DFT results

Within PBEsol, Cs2Tl3Cl5(100) surface (C2/m, no. 12) (6.7 Å thick film) is found to have an electron affinity (EA) of 1.97 eV.

ScZnGa5 (P4/mmm, no. 123) was studied in LDA, where its density of states within about 0.4 eV of the Fermi energy equals 0.358 states/eV per atom.

MoRh2Zn(110) surface (P4/mmm, no. 123) (5.9 Å thick film) was studied in r2SCAN+rVV10, where its calculated band-gap energy equals 0.00 eV.

NiIn3 (P42/mnm, no. 136) was studied in PET-OMat-S (machine-learned potential), where its bulk modulus B_0 equals 58 GPa.

Within r2SCAN, ordered Cd0.2Mg0.2Zn0.6O (P1, no. 1) is found to have an electron effective mass m* of 0.21 m_e.

Within r2SCAN, Ag2HgSiSeTe3(010) surface (Cm, no. 8) (8.8 Å thick film) is found to have an electron affinity (EA) of 4.14 eV.

Ti at the Y position (Ti_Y) (8-fold site) in Y3Pd2Ga (P4/mmm, no. 123) (1/12 substitution) was studied in HSE06 (remark: doubtful: it includes the strain energy of another functional's geometry), where its substitution energy equals 1.50 eV.

Au2Sn3 (R-3c, no. 167) was studied in PET-OMat-S (machine-learned potential), where its softest optical mode frequency at q = 0 (negative if unstable) equals 26.62 cm-1.

Within PET-OMAD-S (machine-learned potential), Cl substituting for C in MgHf2C (R3m) (1 in 7) is found to have a substitution energy of 1.44 eV.

Within PBEsol, Gd3SbO3 (C2/m, no. 12) (remark: not the ground state) is found to have a density of states within about 0.4 eV of the Fermi energy of 1.838 states/eV per atom, a spin polarisation in the vicinity of the Fermi level of -96.03 % and a maximum spin magnetic moment on a single atom of 6.818 Bohr magnetons.

MnFe2Ga(010) surface (Immm, no. 71) (6.0 Å thick film) was studied in LDA, where its electron work function equals 4.89 eV.

Within r2SCAN+rVV10, ScSnSbTe4 (Cm, no. 8) is found to have a unit-cell parameter a of 7.409 angstrom, a lattice constant b of 4.277 angstrom, a cell length c of 14.13 angstrom, a ρ_calc of 5.992 g/cm3, an average nearest-neighbor distance of 2.982 angstrom and a mean nearest-neighbour (NN) distance of tin for a coordination number of 6 of 3.147 angstrom.

ZrSn3S4Se4 (C2/m, no. 12) was studied in mBEEF, where its calculated maximum gap around the Fermi energy equals 0.516 eV and its calculated energy gap between occupied and unoccupied states equals 0.516 eV.

A film with its surfaces parallel to the (110) planes of CaCuBi (thickness ≈ 9 Å, Sr substituted for the outermost Ca) was studied in PBEsol+D3(BJ), where its electron work function equals 2.74 eV.

Within PBEsol, neutral Ag on the In site (Ag_In) (site 2 of 2) in NaAgIn2Te4 (I-4, no. 82) (32-atom supercell, elemental reference states) (remark: doubtful) is found to have a formation enthalpy of 1.82 eV.

Pb2GeBr6 (P-31m, no. 162) was studied in vdW-DF2, where its bulk modulus B_0 equals 15 GPa.